Q: What does rev-vdW-DF2 give for HCl on Mo(110) with 5.3 preadsorbed C atoms per nm² (cell cross-section 1.12 nm^2) (remark: an adsorbed state may be short-lived; the layer has a lower arrangement that the search missed)?
A: The shortest Cl–Mo bond length between adsorbate and surface is 2.73 Å and the intra-adsorbate Cl–H bond length is 1.31 Å.